DFT results

| crystal | symmetry | case | theory | remark | result |
|---|---|---|---|---|---|
| Fe3Ni intermetallic | No. 194 | - | G0W0@PBEsol | - | excited-electron lifetime at 2 eV from one-shot GW on top of PBEsol 2.1 fs; inelastic mean free path λ for electrons at 2 eV from one-shot GW with a PBEsol starting point 0.6 nm; inelastic mean free path λ for electrons at 5 eV from one-shot GW with a PBEsol starting point 0.9 nm; inelastic lifetime τ of 2 eV holes from PBEsol-based G0W0 2.4 fs; PBEsol+G₀W₀ inelastic mean free path (IMFP) of 2 eV holes 0.4 nm; ratio of majority-spin to minority-spin electron inelastic mean free paths at 2 eV (G0W0 on PBEsol) 33.0 |
| ThRu2Si2 (thorium ruthenium silicide) | No. 139 | (001)-oriented surface | r2SCAN meta-GGA | - | WF 2.36 eV |
| BiGaTeO6 | No. 149 | - | r2SCAN with the gap of HSE06, with independent particles | - | 633 nm k value of the film 0.00; film refractive index at 633 nm 2.15 |
| Ga4GeSb2Se | No. 121 | temperature: 300 | Boltzmann equation in PBEsol | - | mean relative phonon linewidth at 300 K (BTE, PBEsol) 1.00 %; relative contribution of phonon coherences to the lattice thermal conductivity at 300 K (BTE, PBEsol) 1.11 % |
| YRu3B2 (yttrium ruthenium boride) | No. 191 | (21-31)-oriented surface | r2SCAN meta-GGA | - | surface energy 2.36 J/m^2 |
| cubic antiperovskite manganese copper nitride | - | - | r2SCAN+DMFT at 600 K with a fixed double counting | - | resistivity change with the assumed scattering rate scaled by 0.1 1 %; S²σ (paramagnetic, DMFT, T = 600 K) 0.0 μW/(cm K²); electronic contribution to the thermal conductivity at 600 K (DMFT) 6.45 W m-1 K-1 |
| (001)-oriented Ag2CdGeTe4 surface | No. 82 | - | r2SCAN+rVV10 | may be polar | surface energy 0.50 J/m^2 |
| HfNbInC (hafnium niobium indium carbide) | No. 187 | - | r2SCAN meta-GGA | - | ΔEf -0.68 eV atom⁻¹ |
| TbCuAsH | No. 129 | - | r2SCAN meta-GGA | - | ΔEf -0.88 eV atom⁻¹ |
| NaSbI4 | C2/m | - | r2SCAN+rVV10 | - | elastic shear modulus 7 GPa; Young's modulus 18 GPa |
| SrGeN | P4/nmm | - | r2SCAN meta-GGA | - | cutoff MFP giving half of the total lattice thermal conductivity at 300 K by the BTE with the r2SCAN meta-GGA 7.4 nm; four-phonon contribution to the total scattering rate of heat-carrying phonons at 300 K (BTE, r2SCAN) 19.0 % |
| GdBi3Fe4O12 (gadolinium bismuth iron oxide) | No. 6 | - | r2SCAN meta-GGA | - | ΔEf -1.78 eV atom⁻¹ |
| V8O | C2/m | - | r2SCAN+rVV10 | - | ΔEf -0.55 eV atom⁻¹ |
| NpBi3 | Pm-3m | - | r2SCAN meta-GGA | - | ratio of the second-largest to the largest principal plasma energy 1; flat-surface solar absorptance 34 %; luminous transmittance in daylight (10 nm film) 14 %; plasmonic quality factor −ε1/ε2 at 633 nm 0.20; optical reflectance for 633 nm light 65 %; variation of reflectance R with polarisation at 633 nm 1 points |
| Ba5Sb3O | No. 140 | - | r2SCAN+rVV10 | - | volume 36.8 Å³/atom |
| Zr4N5 (zirconium nitride) | No. 12 | - | r2SCAN meta-GGA | - | volume 13.2 Å³/atom |